YSc4AlN6 in P4mm, no. 99, under biaxial strain of +1% in the (001) plane; vdW-DF-C09 (remark: doubtful: the average over energy may be far from the value at the Fermi level itself, and can even change the other way); density of states within about 0.4 eV of the Fermi energy: 0.034 states/eV per atom
WRe3S2Se6 in P3m1, no. 156; rVV10 (remark: doubtful); density of states within about 0.4 eV of the Fermi energy: 0.696 states/eV per atom
PbSiCSn in P3m1; PBE; density of states within about 0.4 eV of the Fermi energy: 0.361 states/eV per atom
Ti2CoPtSi2 in P2_1/m, no. 11, +3.6% axial strain in the [100] direction; PBE; density of states within about 0.4 eV of the Fermi energy: 0.643 states/eV per atom
ReMoO6 in P4/nmm, no. 129; PBE; density of states within about 0.4 eV of the Fermi energy: 0.175 states/eV per atom
BaSrAu10 in P6/mmm, no. 191; WC; density of states within about 0.4 eV of the Fermi energy: 0.360 states/eV per atom
TaGe in Pm, no. 6; PBE; density of states within about 0.4 eV of the Fermi energy: 0.550 states/eV per atom
NaCu3Ru2S6 in C2/m; PBE; density of states within about 0.4 eV of the Fermi energy: 0.522 states/eV per atom
TlFeO3 in R-3c, no. 167; LDA; density of states within about 0.4 eV of the Fermi energy: 0.510 states/eV per atom; spin polarisation in the vicinity of the Fermi level: -42.43 %; largest on-site spin moment: 3.060 μ_B
SnSi11 in C222, no. 21; r²SCAN; density of states within about 0.4 eV of the Fermi energy: 0.341 states/eV per atom
WMoB4 in R-3m, no. 166; PBEsol; density of states within about 0.4 eV of the Fermi energy: 0.282 states/eV per atom
W2TiVO8 in Immm, no. 71, +2.4% biaxial (001) strain at constant perpendicular cell length; PBE (remark: not the ground state; doubtful); density of states within about 0.4 eV of the Fermi energy: 0.393 states/eV per atom; largest on-site spin moment: 1.454 μ_B; strain energy: 22.38 meV/atom
V3ReS4Se4 in P-6m2; PBE+D3(BJ); density of states within about 0.4 eV of the Fermi energy: 0.540 states/eV per atom; spin polarisation in the vicinity of the Fermi level: -4.49 %; largest on-site spin moment: 0.811 μ_B
alpha-sodium iridate, +2.4% axial strain along [010] at fixed cross-section; PBEsol; density of states within about 0.4 eV of the Fermi energy: 0.477 states/eV per atom; spin polarisation in the vicinity of the Fermi level: -36.09 %; largest on-site spin moment: 0.431 μ_B; strain energy: 3.484 meV/atom; longitudinal stress in uniaxial tension (+) or compression (−): 4.285 GPa; vs experimental value: unstrained Na2IrO3 (C2/m): ordered moment 0.22 μB (for Ir, zigzag order, neutron diffraction)
TiWSn4 in Fdd2, +4.5% biaxial strain in the (001) plane, other dimensions held; PBE; density of states within about 0.4 eV of the Fermi energy: 0.671 states/eV per atom; strain energy: 56.80 meV/atom; mean biaxial stress (tension positive): 8.087 GPa
Sb2I2F11 in C2, no. 5; LDA; density of states within about 0.4 eV of the Fermi energy: 0.154 states/eV per atom
HfRu2VO8 in P-4m2; optB88-vdW; density of states within about 0.4 eV of the Fermi energy: 0.689 states/eV per atom
HfPb5C3Ge3 in P3m1, no. 156, P = 2 GPa; PBE; density of states within about 0.4 eV of the Fermi energy: 0.458 states/eV per atom
LaCrTeO6 in P-31m, no. 162; SCAN; density of states within about 0.4 eV of the Fermi energy: 0.281 states/eV per atom; spin polarisation in the vicinity of the Fermi level: 58.64 %; largest on-site spin moment: 2.362 μ_B
Nb5Mn5Si6 in P31m, at 2 GPa; PBE; density of states within about 0.4 eV of the Fermi energy: 0.796 states/eV per atom; spin polarisation in the vicinity of the Fermi level: -6.37 %; largest on-site spin moment: 2.594 μ_B
Th2P2SeS in P21/m, at 4 GPa; PBEsol; density of states within about 0.4 eV of the Fermi energy: 0.300 states/eV per atom
Hf2ZrVO8 in Cmmm, no. 65; vdW-DF; density of states within about 0.4 eV of the Fermi energy: 0.274 states/eV per atom; spin polarisation in the vicinity of the Fermi level: 99.55 %; largest on-site spin moment: 0.995 μ_B
SnSi5C3Ge3 in P3m1, no. 156; r²SCAN; density of states within about 0.4 eV of the Fermi energy: 0.096 states/eV per atom
TaRu2IrO8 in Imm2, no. 44, P = 10 GPa; PBEsol; density of states within about 0.4 eV of the Fermi energy: 0.463 states/eV per atom